Calculated properties

[DD-PBE0 on HSE06 geometries] diamond (C), (B(C) + V(C)) complex, charge -1, spin 1, about C3v symmetry, nucleus: C with 4 C at 1.54 to 1.56 Å, 2.46 Å from the atom with the most spin, mean of 3 alike: isotropic ¹³C hyperfine coupling constant = 13.0 MHz, axial component b of the carbon-13 hyperfine tensor (A∥ = a + 2b) = 1.88 MHz, atomic spin population (Voronoi partitioning) = 0.028 electrons
[r2SCAN on HSE06 geometries] 4H-SiC, O(i), 4H polytype, charge -1, spin 1/2, about Cs symmetry, nucleus: C with 4 Si at 1.82 to 1.88 Å, 1.88 Å from the atom with the most spin (remark: this charge is never the stable one; probably depends on the cell's size; rough, as it's sensitive to the k-mesh; in a test radical the isotropic part was over 25% off the all-electron value): isotropic ¹³C hyperfine coupling constant = 30.7 MHz, axial component b of the carbon-13 hyperfine tensor (A∥ = a + 2b) = 1.98 MHz
[r2SCAN on HSE06 geometries] α-Al2O3 in R-3c, C on Al's site, charge +3, spin 1, about C1 symmetry, nucleus: C with 3 O at 1.29 to 1.30 Å, part of the defect, 2.84 Å from the atom with the most spin (remark: in a test radical the isotropic part was over 25% off the all-electron value): isotropic ¹³C hyperfine coupling constant = -0.05 MHz, axial component b of the carbon-13 hyperfine tensor (A∥ = a + 2b) = 0.49 MHz
[DD-PBE0 on HSE06 geometries] diamond cubic Si in Fd-3m, Au on Si's site next to interstitial C, charge -2, spin 1/2, about Cs symmetry, nucleus: C with 3 Si at 1.81 to 1.86 Å, part of the defect and with the most spin (remark: another electronic state than HSE06's): isotropic ¹³C hyperfine coupling constant = 11.8 MHz, axial component b of the carbon-13 hyperfine tensor (A∥ = a + 2b) = 12.3 MHz, atomic spin population (Voronoi partitioning) = 0.138 electrons
[DD-PBE0 on HSE06 geometries] wurtzite AlN in P63mc, hexagonal, (C(N) + H(i)) complex, charge +1, spin 1/2, about Cs symmetry, nucleus: C with 1 H at 1.10 Å and 4 Al at 2.00 to 2.22 Å, part of the defect and with the most spin: isotropic ¹³C hyperfine coupling constant = 38.4 MHz, axial component b of the carbon-13 hyperfine tensor (A∥ = a + 2b) = 55.2 MHz, atomic spin population (Voronoi partitioning) = 0.556 electrons